Computed values

Al3AsInP2Sb (Amm2), P = 6 GPa; rVV10; V/N 23.2 Å³ per atom
C2GaNb3 (P6_3/mmc); DFT-r2SCAN; V/N 13.3 Å³ per atom
As5B2Ga2In (R3m), P = 1.5 GPa; PET-OMat-S (machine-learned potential); V/N 20.3 Å³ per atom
AlGeNi (F-43m), P = 4 GPa; r2SCAN+SOC; V/N 14.2 Å³ per atom
Al2GaN3 (Immm), uniaxial strain ε = -2.4% along [010]; DFT-r2SCAN; V/N 8.6 Å³ per atom
CN2Nb2Zr (I4/mmm); HISS; V/N 11.1 Å³ per atom
molybdenum triselenide (Imma); DFT-HSE06; V/N 22.4 Å³ per atom
KMgNaP2Zn (Pmm2); DFT-r2SCAN; V/N 22.1 Å³ per atom